Calculated properties

CuAl2 in I4/mcm, free-standing 1 nm diameter [100] nanowire, 33 atoms per repeat, as Al22Cu11 by r2SCAN (remark: this method missed its lab check on elements' work functions; partly reconstructed from the ideal cut) → electron work function 4.50 eV